Calculated properties

compound  space group  case  theory  remark  result
YMnPt6  P4/mmm, tetragonal  -  PBEsol+DMFT  -  largest persistent d-electron local moment in the paramagnet 4.085 μB; maximum equal-time d-shell moment 4.174 μB
SrMnSn  P4/nmm, tetragonal  -  GGA-PBEsol  -  largest single-site spin moment (m_max) 3.756 μB
CaZnSbH  R-3m, rhombohedral  (11-20) surface plane, 10.8 Å thin film  optB88-vdW  -  theoretical direct gap Eg,dir 1.239 eV
HfPtS2Se2  P-3m1, trigonal  Br at the Se position, 1 in every 8 substituted  r²SCAN+rVV10  -  largest single-site spin moment (m_max) 0.100 μB
Hf2AsP  R3m  (11-20) surface, 5.5 Å film  r2SCAN meta-GGA  -  surface energy per unit area 1.8 J m-2
Ag5Al7  P2/m, monoclinic  -  GGA-PBEsol  -  mean density of states in a window of roughly ±0.4 eV centred on EF 0.335 states/eV per atom
Pd3Ni7  C2/m, monoclinic  -  HSE06 hybrid DFT  doubtful: it includes the strain energy of another functional's geometry  formation energy -0.2 eV per atom
ScZr4N4  I4/m, tetragonal  C at the N position, 1 in every 16 substituted  r2SCAN meta-GGA  -  substitution energy E_sub 1.6 eV
HfCrFeAl  F-43m, cubic  neutral B at an interstitial site, calculated in a cell of 32 atoms  GGA-PBEsol  doubtful: the moment doesn't fit the electron count, so bands are partly filled on this k-mesh  net spin magnetic moment per cell 20.89 μB; largest single-site spin moment (m_max) 2.387 μB
Sc2Bi3SbTe9  P1, triclinic  neutral Bi-site vacancy (site 3 of 3), pure-element reservoirs, 30-atom supercell  r²SCAN+D3(BJ)-ATM  -  formation energy E_f 2.5 eV
Ir3Co  P-6m2, hexagonal  (11-20) surface plane, 8.1 Å thin film  optB88-vdW  -  net spin moment 0.4 Bohr magnetons per atom
SrCoSi  P4/nmm, tetragonal  neutral N at an interstitial site, pure-element reservoirs, 24-atom supercell  r2SCAN meta-GGA  -  formation energy E_f -1.7 eV
iron tetranitride  P-1, triclinic  (110) surface plane, 5.3 Å thin film  HSEsol  -  net spin moment 0.5 Bohr magnetons per atom
reidite (ZrSiO4)  I41/a  Sb substituting for Si, 1 in 8  BLYP  -  net spin magnetic moment per cell 0.999 μB; largest single-site spin moment (m_max) 0.261 μB
Sr2CuGe2O7  P-42_1m, tetragonal  (100) surface plane, 8.3 Å thin film  PET-OMat-S (machine-learned potential)  -  surface energy per unit area 1.4 J m-2
RbYTlInI6  R3, rhombohedral  -  r2SCAN meta-GGA  doubtful  unit-cell parameter c 22.52 Å